Computed values

Ta4CuS8 [P-1] by r2SCAN+rVV10 => resistivity–mean free path product along the worst axis 275 ×10⁻¹⁶ Ω m²